Computed values

When Hf3TiAlSi3 (Pm, monoclinic) is calculated with PET-OMAD-S (machine-learned potential), the lowest zone-centre optic mode frequency (negative when imaginary) is 101.5 cm⁻¹.